## KNaAu<sub>2</sub>Te<sub>2</sub> in Amm2, orthorhombic, fixed KNaAu<sub>2</sub>Se<sub>2</sub> cell
r2SCAN results
remark: without LO-TO splitting
highest optical phonon frequency at Γ: 202 cm⁻¹

## RbInMo<sub>2</sub>O<sub>8</sub> in P-3m1, trigonal
SevenNet-0 (machine-learned potential) results
lowest Γ-point phonon frequency excluding acoustic modes (imaginary reported as negative): -44.61 cm⁻¹

## Mg3BeH4F4 in C2
mTASK results
remark: doubtful
conduction-band effective mass: 0.98 m₀

## Ag2MnSnS4 in I-42m
HSE06 results
magnetic moment: 0.00 μ_B/atom